Calculated properties

Within r²SCAN shifted to the HSE06 gap, SmNdO<sub>2</sub>Cl<sub>2</sub> [P4mm] is found to have a RI at 589 nm (polarization ⊥ c) of 2.03 and a n<sub>c</sub>(589 nm) of 1.99. Within r²SCAN, Ta<sub>9</sub>Ni<sub>2</sub>Se<sub>6</sub> [P-62m] is found to have a spectral reflectance R(λ) at 450 nm of 41 %, a spectral reflectance R(λ) at 550 nm of 43 %, a spectral reflectance R(λ) at 633 nm of 43 % and a spectral reflectance R(λ) at 650 nm of 45 %. Mn6Co5Rh [Immm] was studied in r²SCAN, where its saturation magnetic polarisation J<sub>s</sub> equals 2.00 T and its spin polarisation at the Fermi level equals 79 %. Fe<sub>2</sub>Y<sub>3</sub>Si<sub>3</sub> [Cmcm] was studied in r²SCAN, where its 4d orbital population per Y atom (occupied states) equals 2.2, its centroid of the occupied Y 4d PDOS (E<sub>F</sub> = 0) equals -2.24 eV, its 3d orbital population per Fe atom (occupied states) equals 6.8, its centroid of the occupied Fe 3d PDOS (E<sub>F</sub> = 0) equals -2.40 eV, its 3p orbital population per Si atom (occupied states) equals 3.2 and its centroid of the occupied Si 3p PDOS (E<sub>F</sub> = 0) equals -2.73 eV. Within r²SCAN, Pd<sub>3</sub>Sr<sub>2</sub>AsP<sub>2</sub> [Immm] is found to have a formation energy from the elements of -0.98 eV/atom. Within r²SCAN, Fe-57 Moessbauer spectrometry of Bi<sub>2</sub>PtFeHf<sub>2</sub> [I-42d] is found to have an isomer shift (IS) at the Fe site relative to α-Fe of 0.26 mm/s, a Fe quadrupole splitting of 0.07 mm/s, a main component V<sub>zz</sub> of the EFG tensor at Fe of 0.40 ×10²¹ V/m² and an iron electric field gradient (EFG) asymmetry parameter of 0.00. SrYAgTe3 [Cmcm] was studied in HSE06, where its calculated band gap E<sub>g</sub> equals 1.44 eV. Within r²SCAN, SnZn<sub>3</sub>Sr<sub>2</sub> [Fmmm] is found to have a maximum ρλ over the transport axes of 46.3 ×10⁻¹⁶ Ω m².